compound	space group	system	method	result
orthorhombic ordered ScSe0.75S0.25	Cmmm	spin-orbit: if heavy	r2SCAN	α²F-weighted log-average phonon energy from r2SCAN, including any correction for SOC 16.0 meV; defect-free London length λ_L calculated with r2SCAN, including the spin-orbit correction if any 69 nm; clean-limit coherence length (r2SCAN, with any SOC correction) 247 nm; relative spread of the superconducting gap over the Fermi surface (r2SCAN, with any SOC correction) 75 %; λ⟨ω²⟩ (r2SCAN, with any SOC correction) 190 meV²
HfPd2Ag3	P4/mmm	-	r2SCAN	atomic volume 16.8 Å³ per atom